Computed values

At the r²SCAN+rVV10 level, the (100) surface of Ba3SiO [Pnma] shows a semilocal ionization energy of 1.78 eV and a semi-local DFT electron affinity (EA) of 1.36 eV.
At the r²SCAN+rVV10 level, a (010) slab of WMoO6 [Pmn2_1] shows a semilocal ionization energy of 8.47 eV and a semi-local DFT electron affinity (EA) of 6.85 eV.
According to r²SCAN+rVV10, a (010) slab of PbHfO4 [Cmmm] has a semilocal ionization energy of 7.74 eV and a semi-local DFT electron affinity (EA) of 6.24 eV.
At the r2SCAN level, a (112) slab of Ca2BiSbO6 [P2_1/c] shows a semilocal ionization energy of 5.41 eV and a semi-local DFT electron affinity (EA) of 2.49 eV.